LaLuCo4B4 in P4/mmm; r²SCAN; net spin moment 0.00 μB per atom